Crystal  Case  Functional  Remark  Standard deviation of the full EPR spectrum due to In, Ga and H hyperfine splittings [mT]  Standard deviation σ of the entire In, Ga and H hyperfine pattern in ESR after removing the nucleus with the largest contribution [mT]  Spin delocalization (participation ratio, fraction of the ~170-atom cell)
a-InGaZnO<sub>4</sub> cooled at a rate of 3 × 10¹² K/s  interstitial H (charge 0; as H on metal; nearest metals Zn at 1.7 Å, Ga at 2.1 Å, Zn at 2.8 Å, Ga at 3.2 Å and In at 3.4 Å)  LAK on r2SCAN geometries  not checked against measurements; a learned potential made the glass; this form is never the stable one in HSE06  16.3  4.5  0.039